Computed values

Formula, Space group, Theory, D(E) averaged from about 0.2 eV below to about 0.2 eV above E_F [states/eV per atom]
cadmium osmium bromide (CdOsBr6), #148, mBEEF, 1.005